Simulation summary

Q: What does B3LYP-D4/C-PCM with no outer waters give for [Ta(H<sub>2</sub>NSO<sub>3</sub>)(OH)<sub>4</sub>(H<sub>2</sub>O)] (solvent: water) (distorted octahedral, singlet, ligand bound by 1 sulfuryl O; ligand, in any protonation state: sulfamate)?
A: The bond length from Ta to the ligand's sulfuryl O is 2.228 Å, the shortest bond distance r(Ta–OH) is 1.904 Å, the greatest tantalum–oxygen distance to coordinated OH⁻ is 1.931 Å and the r(Ta–O<sub>water</sub>) is 2.249 Å.